With r²SCAN, we obtain for orthorhombic Nb₄O₅ (#65) a mean surface energy of the equilibrium shape of 1.162 J/m², a share of the equilibrium shape on its main form of face of 53 %, a flatness of the equilibrium shape of 2.07, an elongation of the equilibrium shape of 1.19, a sphericity of the equilibrium shape of 0.79 and a formation energy of a 5 nm particle of -2.255 eV per atom.